Computed values

compound; space group; method; transverse speed of sound in a polycrystal [km/s]; elastic Debye temperature [K]
triclinic Si2AsP3O14; P1; MACE-MPA-0 (machine-learned potential); 5.080; 774.4
rhombohedral Cd3ZnTe3S; R3m; PET-MAD-S 1.6+D3(BJ) (machine-learned potential); 1.611; 173.3
triclinic SiGe3N4O2; P1; DFT-PBEsol; 4.016; 556.2
orthorhombic Li9Bi2Sb; Immm; PET-OMAD-S+D3(BJ) (machine-learned potential); 2.249; 291.2
monoclinic Sc2Al3GaN6; Cm; PET-OMAD-S (machine-learned potential); 5.660; 879.9
orthorhombic CaHfSi2; Amm2; DFT (LDA); 3.377; 420.1
monoclinic Sc4AlInN6; C2/m; PET-OMAD-S+D3(BJ) (machine-learned potential); 5.210; 779.8
CsCl-type TaMo; -; DFT-PBE; 2.398; 312.9
orthorhombic Cs2Y2Hg2SeS5; Amm2; MACE-MPA-0 (machine-learned potential); 1.718; 181.7
Pb2SiGeO8; Pm; MACE-MPA-0 (machine-learned potential); 3.130; 458.4
monoclinic Ag3PtAu2; C2; EAM (force field); 1.549; 205.9
cubic ordered Si0.125Ge0.875; P-43m; PET-OMAD-S (machine-learned potential); 2.863; 335.7
orthorhombic ZnCdIn2Al2O8; Imm2; MACE-MPA-0 (machine-learned potential); 3.260; 474.0
triclinic SnGeSi2O8; P1; SevenNet-0+D3(BJ) (machine-learned potential); 2.539; 335.9
cubic CsKNaAlH6; F-43m; PET-OMat-S (machine-learned potential); 2.579; 345.6
rhombohedral MgZnSi2O6; R3; MACE-MPA-0 (machine-learned potential); 4.764; 753.5